With PBEsol, we obtain for rhombohedral YOF (space group R-3m) (+2.4% biaxial strain in the (0001) plane) (remark: doubtful: the result may have an error that comes from the set-up or the analysis) an average electron effective mass of 1.32 m_e.
Calculations on rock-salt InAs (-0.8% (111) biaxial strain) with SevenNet-l3i5 (machine-learned potential) yield a ΔE vs. the undeformed cell of 0.674 meV per atom and an average in-plane normal stress (+ tensile, − compressive) of -0.568 GPa.
Calculations on Hf1 O6 Pb2 Zr1 (space group No. 123) with HSE06 yield a computed smallest direct gap of 3.507 eV.
With LDA, we obtain for Ir1 Mo4 Nb2 Pt1 (space group No. 6) a mean density of states in a window of roughly ±0.2 eV centred on E<sub>F</sub> of 1.126 states/eV per atom, a G<sub>H</sub> of 102.3 GPa, a modulus of elasticity (Hill average) of 274.0 GPa, a Poisson's ratio (Voigt–Reuss–Hill average) of 0.339, a longitudinal sound velocity v<sub>l</sub> (polycrystalline) of 5.708 km/s and a transverse wave speed c<sub>T</sub> in a polycrystalline solid of 2.819 km/s.
With PBEsol, we obtain for Br1 Cl1 H2 Sr2 (space group No. 99) (under uniaxial strain of +0.8% in the [100] direction) a volume of 20 Å3/atom.
With PBE, we obtain for La2 O6 Sc1 V1 (space group No. 123) (with the lattice vectors of La<sub>2</sub>ScAlO<sub>6</sub>) a mean density of states in a window of roughly ±0.2 eV centred on E<sub>F</sub> of 0.280 states/eV per atom, a spin polarisation near the Fermi level of 89.68 % and a largest on-site spin moment of 1.849 μB.
With PBE, we obtain for a two-dimensional structure of Pt2 S3 Se1 (remark: doubtful) a CBM depth below vacuum of 4.4 eV.
With PBE, we obtain for Co2 Fe4 Mn1 (space group No. 42) (-0.8% (001) biaxial strain) a mean density of states in a window of roughly ±0.2 eV centred on E<sub>F</sub> of 0.978 states/eV per atom, a spin polarisation near the Fermi level of -4.19 %, a largest on-site spin moment of 2.642 μB, a ΔE vs. the undeformed cell of 1.761 meV per atom and an average in-plane normal stress (+ tensile, − compressive) of -3.214 GPa.
Calculations on NiN6H12O4 (space group C2/m) (+3.6% uniaxial strain along [010], other dimensions held) with r2SCAN+rVV10 yield a mean nearest-neighbour distance of 1.129 angstrom, a shortest H–neighbor distance in the first coordination shell of 1.020 angstrom and a maximum first-shell H–neighbour separation r<sub>max</sub> of 1.022 angstrom.
With PBEsol, we obtain for H1 N1 Ni2 (space group No. 115) (under an applied pressure of 4 GPa) a relative volume change of -2.023 %.
With BLYP, we obtain for L12 Pt<sub>3</sub>Ga a Poisson's ratio (Voigt–Reuss–Hill average) of 0.363, a longitudinal sound velocity v<sub>l</sub> (polycrystalline) of 3.799 km/s, a transverse wave speed c<sub>T</sub> in a polycrystalline solid of 1.761 km/s and a θ<sub>D</sub> from the mean sound velocity of 232.6 K.
Experiment gives Te1 Zn1 (F-43m) a band gap of 2.26 eV (298 K). With PBE+D3(BJ), we obtain for Te1 Zn1 (space group No. 186) a computed smallest direct gap of 1.058 eV.
Calculations on N3 Th2 Zn1 (space group No. 71) with LDA yield a formation energy per atom of -1.5 eV per atom.
Calculations on a two-dimensional structure of Mo1 Se4 Ta1 (+3% in-plane uniaxial strain perpendicular to the shortest lattice vector) with rev-vdW-DF2 yield a mean density of states in a window of roughly ±0.2 eV centred on E<sub>F</sub> of 0.559 states/eV per atom.
Calculations on Ge1 In1 O7 Si1 Y1 (space group No. 1) with PBEsol (remark: doubtful) yield a harmonic mean of the directional hole effective masses of 1.965 m_e.
With LDA, we obtain for ScBi2FeO6 (space group R3) (+2% biaxial strain in the (0001) plane) (remark: not the ground state) a magnetic moment of 0.5 μB per atom.